Calculated properties

With vdW-DF-cx, we obtain for Cd4S3O (Cm) (remark: doubtful: it includes the strain energy of another functional's geometry) an energy of mixing from CdS and CdO in the P63mc structure of 47.11 meV/atom.